Simulation summary

- second transition state of F⁻ attack on the SiGe model cluster Si(OH)F2-GeH3 in aqueous solution (Si–Ge cleavage pathway), 3 further explicit waters, etchant at 1 mol/L, associative path; at this point: Si-Ge breaks: ωB97M-V/SMD//B3LYP-D4 Wiberg bond index of the Si–Ge bond to the leaving group 0.18, IAO charge on the central Si atom 2.05 e, leaving Ge atom charge (IAO) -0.34 e
- the intermediate in the aqueous oxidation of the Si-Ge bond of SiH2-Ge on an edge of a ten-atom cage cut from silicon and capped with H, as on a (100) face, with Si elsewhere (a cluster model of SiGe) by H2O2, 3 further explicit waters, etchant at 1 mol/L, multistep oxidation; at this point: adduct: ωB97M-V/SMD//B3LYP-D4 Wiberg bond index of the Si–Ge bond to the leaving group 0.71, IAO charge on the central Si atom 0.55 e, leaving Ge atom charge (IAO) -0.23 e, Wiberg bond order (WBO) of the new silicon–oxygen bond 0.36
- TS2 for Si–Ge bond cleavage in SiH2(GeH3)-GeH3 (SiGe cluster model) by aqueous HF2⁻, no further explicit waters, etchant at 1 mol/L, associative path; at this point: Si-Ge breaks: ωB97M-V/SMD//B3LYP-D4 Wiberg bond index of the Si–Ge bond to the leaving group 0.49, IAO charge on the central Si atom 0.77 e, leaving Ge atom charge (IAO) -0.20 e
- first TS of HF2⁻ cleaving the Si–Ge bond of Si(GeH3)3–GeH3, a SiGe cluster, with NH4⁺ present, in aqueous solution, 3 further explicit waters, etchant at 1 mol/L, its parts already together, direct path with no adduct; at this point: Si-F forms, Si-Ge breaks and H transfer: ωB97M-V/SMD//B3LYP-D4 Wiberg bond index of the Si–Ge bond to the leaving group 0.06, IAO charge on the central Si atom 0.60 e, leaving Ge atom charge (IAO) -0.39 e, Wiberg bond index of the forming Si–F bond 0.54